Calculated properties

Task: estimate the r2SCAN meta-GGA result for MgBa₂O₃ in C2/c.
Answer: mean atomic volume 18 Å3/atom